Simulation summary

Formula & Space group & Case & Theory & Remark & Result \\
\hline
single Cu adatom on Ir(111) covered by one pseudomorphic Rh layer & - & - & transition-state theory on RPBE with r²SCAN+rVV10's prefactor & not checked against measurements; the added element's arrangement is assumed & site-to-site jump frequency per path along the easiest direction at 25 °C 3.2e+10 s⁻¹; site-to-site jump frequency per path along the easiest direction at 100 °C 7.4e+10 s⁻¹ \\
B2 nickel monoaluminide & - & orientation-averaged, single crystal, diffuse surface scattering (p = 0) & PBEsol + a Boltzmann size-effect model & not checked against measurements; its bulk resistivity comes from a calculation that missed its lab check & 295 K resistivity of a 5 nm-thick film 12.9 μΩ cm; 295 K resistivity of a 10 nm-thick film 9.43 μΩ cm; 295 K resistivity of a 20 nm-thick film 7.48 μΩ cm; 295 K resistivity of a 50 nm-thick film 6.18 μΩ cm \\
bare W(110) against amorphous Si$_3$N$_4$ having 4.3 NH$_2$ and 4.3 NH sites per nm² & - & initial uptake of MoCl5 after the inhibitor 1-hexyne (100 Pa; a layer with a one-molecule gap in each cell wherever it stays), precursor pressure of 10 Pa & transition-state theory on rev-vdW-DF2//r²SCAN+rVV10 (no better than guessing on published processes) & this method missed its lab check on sticking probabilities; first steps on ideal surfaces, not a film's selectivity; one patch of a glass that a learned potential made; the limits are for a further step that takes 1 s or no time; the slab has a lower form; this approach missed its lab check on selectivity; uptake on Si3N4 may be too high; uptake on W(110) is rough & lower bound on the uptake rate on W(110) relative to that on Si$_3$N$_4$ at 250 °C, as log10 -10.0; lower bound on the uptake rate on W(110) relative to that on Si$_3$N$_4$ at 400 °C, as log10 -11.3; lower bound on the uptake rate on W(110) relative to that on Si$_3$N$_4$ at 550 °C, as log10 -12.5; upper bound on log10 of the uptake-rate ratio, W(110) to Si$_3$N$_4$, at 250 °C -1.8; upper bound on log10 of the uptake-rate ratio, W(110) to Si$_3$N$_4$, at 400 °C -2.0; upper bound on log10 of the uptake-rate ratio, W(110) to Si$_3$N$_4$, at 550 °C -1.5 \\
amorphous oxide of Ga and Zn in the atomic ratio 1:1 & - & O atom (bonded to 1 Ga and 2 Zn; 3.72 Å from the defect) at interstitial H (charge -1; as a hydroxyl; nearest metals Ga at 2.4 Å, Zn at 2.4 Å, Zn at 2.7 Å, Zn at 3.1 Å and Zn at 3.2 Å) & r2SCAN & not checked against measurements; a learned potential made the glass; metals trap two of the electrons, and in HSE06 such forms are almost never as stable as charge +1; includes a lasting rearrangement of the glass; without the cell's charged background, about 0.2 eV higher per unit of positive charge; with the core hole its sign may differ & O 1s binding energy shift without final-state effects, relative to the O average in the defect-free film -0.39 eV; ΔE$_B$(O 1s, initial state) with respect to the same site in the defect-free cell -0.11 eV \\
Ge$_3$LiSr$_2$ & Fddd, orthorhombic & structure optimized with r2SCAN, axes chosen so that c > b > a & r²SCAN + SOC + Boltzmann transport with a constant mean free path & the same calculation in r2SCAN missed its lab check; its Fermi surface is small, so slight doping could change this greatly; so anisotropic that a polycrystal's value can lie far from the mean & initial slope dρ_H/dB of the ordinary Hall resistivity for B ∥ a at 295 K (negative if electron-like) 128 ×10⁻¹⁰ m³/C; normal Hall coefficient at 295 K (low field along b, negative for n-type conduction) 71.4 ×10⁻¹⁰ m³/C; ordinary part of the weak-field Hall coefficient at 295 K for H//c (R$_H$ < 0 if electron-like) -136 ×10⁻¹⁰ m³/C; orientationally averaged weak-field ordinary Hall coefficient at 295 K 21.3 ×10⁻¹⁰ m³/C \\
β-trisilicon tetranitride & P6$_3$/m, hexagonal & chromium replacing silicon (CrSi), zero charge, 2 unpaired e⁻, directional avg. & HSE06 (partly with r²SCAN force constants) + T-matrix and Boltzmann transport & the same calculation in r2SCAN missed its lab check; leaves out scattering by the defect's spin or reorientation; this method makes the pure crystal's conductivity far too high & lattice thermal conductivity κ$_L$ (300 K, 1e17 defects/cm³) 204 W/m·K; phonon heat conductivity for 1 × 10¹⁸ defects per cubic centimetre at 300 K 201 W/m·K; phonon thermal conductivity at 300 K and a defect density of 1 × 10¹⁹ cm⁻³ 179 W/m·K; lattice thermal conductivity κ$_L$ (300 K, 1e20 defects/cm³) 108 W/m·K; κ$_L$ at 300 K with 1 × 10²¹ defects/cm³ 45.3 W/m·K \\
Hf$_{0.5}$Zr$_{0.5}$O$_2$:Ce (Pca2₁, Ce on 6.25% of cation sites) & - & +2% biaxial strain relative to the polar phase's (111) plane, lowest-energy orientation for this phase, one Hf$_{15}$Zr$_{15}$Ce$_2$O$_{64}$ SQS cell & PBEsol & not checked against measurements & energy above the polar Pca2_1 film 0.0 meV per formula unit \\
α-quartz silicon(IV) oxide & P3$_2$21, trigonal & defect pair of fluorine at an interstitial site and sulfur replacing oxygen (F$_{i}$–S$_{O}$), charge +1, atom: Si with 3 O at 1.58 to 1.59 Å and 1 S at 2.23 Å, 2.2 Å from the defect & PBEsol ΔSCF on r²SCAN geometries & such values missed their lab check; the frozen core may make Si's shifts 10 to 20% too large & Si 2p core-level binding energy shift from the defect-free crystal 1.18 eV \\
[Cu(C$_5$H$_5$N)(H$_2$O)$_4$]²⁺ complex in water & - & square pyramidal, doublet, ligand bound by 1 ring N; ligand, in any protonation state: pyridine & B3LYP-D4/C-PCM with 12 explicit outer waters & - & mean length of the bonds between Cu and the ligand's endocyclic N 2.006 Å; average Cu–O$_w$ bond distance 2.082 Å; number of hydrogen bonds accepted from the solute by outer-shell water molecules 8; n$_{HB}$ accepted from outer-shell waters 1 \\
near-surface diffusion of atomic S into the Rh(111) slab & - & 1.8 S atoms/nm², from the lowest-energy site within 2.15 Å below the surface to the lowest-energy site at a depth of 2.15–4.3 Å & rev-vdW-DF2 & not checked against measurements; a host atom moved far off its site; the saddle leads to a state with a displaced host atom & overall activation barrier E$_a$ (not ZPE-corrected) 2.85 eV \\
ruthenium monoaluminide (RuAl) & Pm$\bar{3}$m, cubic & freestanding 1.9 nm (110) film, 9 ML, T = 300 K, I ∥ [1$\bar{1}$0] & RPBE on rescaled r²SCAN geometries & not checked against measurements; functionals differ widely on its moments & ballistic conductance per unit width 22.8 G₀/nm; area-specific ballistic conductance G$_{bal}$/A 0.920 ×10¹⁵ S/m²; ballistic conductance per area normalized to the bulk value 0.693; fraction of bulk conductivity at the same constant scattering time 0.551 \\
2-atom antimony cluster on the (111) surface of silicon, each top Si atom capped by one H & - & lowest-energy geometry found, no chemical reaction with the support & HSE06+D3(BJ)//r²SCAN+rVV10 & the same calculation in r2SCAN+rVV10 missed its lab check; rests on an intact structure that is metastable against reacting with the surface & binding energy per atom relative to isolated adatoms (positive = bound) 1.32 eV; detachment energy of one atom to an isolated adatom 2.64 eV; E$_b$/n relative to isolated gas-phase atoms (positive = bound) 1.61 eV \\
a shorted capacitor of tetragonal (P4mm) PbTiO3 (001) between Pt(001) electrodes & - & 17 cation planes thick, ending in TiO2, at -3% biaxial strain, fcc Pt strained to fit the film, abrupt single-domain model & RPBE on r²SCAN+rVV10 geometries & the same calculation in r2SCAN+rVV10 missed its lab check; includes any change in the interface's bonding & ΔΦ$_B$ for electrons (P away from electrode − P toward electrode) -0.21 eV \\
pristine (100) surface of TiN & - & reaction [C5H7O2]* + Mo(PhEt)2 → [C5H7O2]Mo(PhEt)* + PhEt (Mo(PhEt)2 = bis(ethylbenzene)molybdenum) at a full inhibitor layer of acetylacetone (enol) (bound by Hacac → C5H7O2* + ½ H2; 3.4 per nm²), 1.78 nm² supercell & optB88-vdW//r²SCAN+rVV10 & not checked against measurements; the separated products may be too high & reaction energy including product desorption, relative to the separated reactants 1.38 eV \\
gas-phase silyl group transfer between ZrCl$_4$ and SiHCl$_3$ producing Zr(SiCl$_3$)Cl$_3$ and HCl & - & - & transition-state theory with Eckart tunneling on PW6B95-D3(BJ)//ωB97X-D3(BJ) & not checked against measurements & log10 k$_{HPL}$ at 100 °C (k in cm³/molecule/s) -40.0; log10 k$_{HPL}$ at 200 °C (k in cm³/molecule/s) -34.6; log10 k$_{HPL}$ at 300 °C (k in cm³/molecule/s) -31.0; log10 k$_{HPL}$ at 400 °C (k in cm³/molecule/s) -28.5 \\
wurtzite AlN doped with In (16.7% of all cation sites), with the dopants restricted to alternating c-planes & - & stress: 0, cell: Al$_{40}$In$_8$N$_{48}$, polarization switching: homogeneous, path: via layered hexagonal & LDA & the same calculation in r2SCAN+rVV10 missed its lab check; real films switch at far lower fields & forward intrinsic coercive field (maximum-slope estimate from the switching path) 35.0 MV/cm; intrinsic switching field from the maximum slope of the energy path, backward 35.0 MV/cm \\
the reaction SiH2F2* → SiH2F* + F* on Si-terminated MnP-type RhSi(011) (axes b < a < c) & - & - & optB88-vdW//rev-vdW-DF2 & the same calculation in rev-vdW-DF2 missed its lab check; further bonds break past the saddle & activation energy from the adsorbed reactant 0.33 eV; transition-state energy relative to the gas-phase reactant -0.18 eV \\
amorphous oxide with a metal composition of In:Ga:Zn = 1:4:1 & - & Ga atom (bonded to 5 O; to 4 O without the defect; 3.73 Å from the defect) at an O vacancy holding one H (charge -1; as H on metal; the missing O was bonded to 3 Ga; nearest metals Ga at 1.5 Å, Ga at 1.6 Å, Ga at 2.1 Å, Ga at 2.7 Å and Ga at 3.4 Å) & r2SCAN & not checked against measurements; a learned potential made the glass; metals trap two of the electrons, and in HSE06 such forms are almost never as stable as charge +1; without the cell's charged background, about 0.2 eV higher per unit of positive charge; with the core hole its sign may differ & Ga 1s binding energy shift without final-state effects, relative to the Ga average in the defect-free film -0.05 eV; ΔE$_B$(Ga 1s, initial state) with respect to the same site in the defect-free cell -0.07 eV \\
N_O defect in melt-quenched amorphous InGaZnO$_4$ (quench rate: 3 K/ps) & - & site: O, original bonds: O–In 2.06 Å, O–In 2.09 Å, O–In 2.10 Å & DD-PBE0 & a learned potential made the glass; not checked against measurements, and a related check on crystals missed; a single hole may be bound too weakly; one site in one model & U_eff 0.86 eV \\
Ru(0001), with a quarter layer of O in hcp hollows (2×2) & - & surface Ru atom (bonded to H and 9 Ru; 1.2 Å below the adsorbate-free surface's top heavy atom) beside the adsorbed product of the step NH3 → NH2* + H* (NH3 dissociates at a bond to H), coverage 0.99 per nm² & RPBE ΔSCF on r²SCAN+rVV10 geometries & the product may have lower forms & Ru 3d5/2 core-level binding energy relative to E$_F$ (calibrated against one experimental peak) 279.54 eV; Ru 3d5/2 CLS relative to the substrate component -0.45 eV \\
clean Mo(110) & - & MoCl5 adsorbed on a full inhibitor layer of bis(dimethylamino)dimethylsilane (bound by SiMe2(NMe2)2 → SiC6H17N2* + ½ H2; 2.0 per nm²), less one molecule per cell,, 1.54 nm² supercell & r²SCAN+rVV10 & not checked against measurements; the inhibitors move aside, over an unknown barrier & molecular adsorption energy (negative if bound) -6.86 eV \\
the gas-phase dissociative electron attachment e⁻ + SnCl2(thf) → SnCl(thf)⁻ (as loosely held pieces) + Cl & - & thf: tetrahydrofuran & r²SCAN-D4//ωB97X-D3(BJ) & not checked against measurements & reaction threshold energy from thermochemistry at 0 K 3.08 eV \\
proton-assisted ligand exchange of aqueous [WO$_2$Cl(OH)(H$_2$O)$_2$] with Cl⁻ ([WO$_2$Cl(OH)(H$_2$O)$_2$] + Cl⁻ + H⁺ ⇌ [WO$_2$Cl$_2$(H$_2$O)$_2$] + H$_2$O) & - & - & ωB97M-V/SMD//B3LYP-D4 with no outer waters and a literature proton hydration energy & not checked against measurements, and ωB97M-V/SMD's mean absolute error on binding constants is 8.1 log units & log K$_{eq}$ at 25 °C 0.7; ΔG°_rxn(25 °C) -3.9 kJ/mol \\
amorphous organosilicate dielectric (SiCOH) averaging 0.33 methyl groups per silicon atom (simulated as Si$_{30}$C$_{10}$O$_{55}$H$_{30}$) & - & one N2 molecule, one amorphous cell, at the diffusion path's bottleneck, nearest atom 1.34 Å from its center in the gas-free matrix, minimum penetrant–matrix distance N–H 2.47 Å & PBE0-D3(BJ) on r²SCAN+rVV10 geometries & not checked against measurements; the glass is a bond-switching model & activation energy for permeation, from the gas phase to the top of the easiest path through the glass 0.55 eV \\
coincidence interface of Ir(111) with Al-terminated α-Al2O3(0001) & - & 3:1 lattice match, 30° rotation, strains of -1.1% and -1.1% in Al$_2$O$_3$ & RPBE & the same calculation in r2SCAN missed its lab check; an idealized interface & interfacial adhesion energy 0.57 J/m^2 \\
amorphous oxide with a metal composition of In:Ga:Zn = 1:3:2 & - & O atom (bonded to 1 In, 2 Ga and 1 Zn at 1.89 to 2.28 Å), undefected host, quenched structure no. 4 & HSE06 on r²SCAN geometries & such values missed their lab check; a learned potential made the glass & ¹⁷O QCC (C_Q) -3.07 MHz \\
an isolated pair of neutral Li and O atoms & - & lowest electronic state found, relative to the separate atoms & scalar-relativistic CCSD(T) & not checked against measurements & two-body interaction energy at 0.05 Å separation 5099.6 eV; two-body interaction energy at 0.07 Å separation 3284.8 eV; two-body interaction energy at 0.1 Å separation 1997.0 eV; two-body interaction energy at 0.125 Å separation 1428.1 eV; two-body interaction energy at 0.15 Å separation 1063.5 eV; two-body interaction energy at 0.2 Å separation 631.9 eV \\
Cu$_2$GaSr & R$\bar{3}$m, rhombohedral & - & r2SCAN & not checked against measurements & ballistic conductance per unit area across the (0001) plane 0.234 ×10¹⁵ S/m²; ballistic conductance per unit area across the (10$\bar{1}$0) plane 0.741 ×10¹⁵ S/m²; ballistic conductance per unit area across the (11$\bar{2}$0) plane 0.726 ×10¹⁵ S/m²; ballistic conductance per unit area across the (10$\bar{1}$1) plane 0.724 ×10¹⁵ S/m²; mean ballistic G/A, averaged over all planes 0.610 ×10¹⁵ S/m² \\
rutile SnO2 & P42/mnm & N on O's site, charge +1, spin 1, about Cs symmetry, nucleus: O with 3 Sn at 2.07 to 2.08 Å, 2.73 Å from the atom with the most spin, mean of 2 alike & HSE06 & this charge is never the stable one & PAW-sphere p spin population of the atom 0.054 electrons \\
fluorinated rutile GeO2(110), with 5.6 terminal F and 5.6 bridging F per nm² & - & - & HSE06//r²SCAN+rVV10 & a thin slab's edges, which may be those of its other face & valence-band maximum (VBM) referenced to the vacuum level -10.75 eV; CBM energy relative to vacuum -6.68 eV \\
amorphous oxide of Ga and Zn in the atomic ratio 1:2 & - & O atom (bonded to 1 Ga and 2 Zn at 1.83 to 2.00 Å), undefected host, quenched structure no. 2 & HSE06 on r²SCAN geometries & such values missed their lab check; a learned potential made the glass & ¹⁷O QCC (C_Q) 5.40 MHz \\
gas-phase dissociation GaMe3(NCMe) → GaMe3 + MeCN & - & NCMe: acetonitrile & PBE0-D3(BJ)//ωB97X-D3(BJ) & not checked against measurements & bond dissociation energy at 0 K 0.43 eV \\